Computed values

## AgAlSiTe4 (space group I-4, tetragonal), +1.6% uniaxial strain along [001]
B1WC results
theoretical VBM–CBM gap: 1.85 eV

## Ca2In6Cd (space group P-3m1, trigonal)
DFT-HSE06 results
theoretical VBM–CBM gap: 0.00 eV